We ran LDA on monoclinic MgBeSi2As2P2 in C2, no. 5 (remark: doubtful: it includes the strain energy of another functional's geometry) and found that its mixing energy relative to MgBeSi2As4 and MgBeSi2P4 in the I-4 structure is 5.044 meV/atom.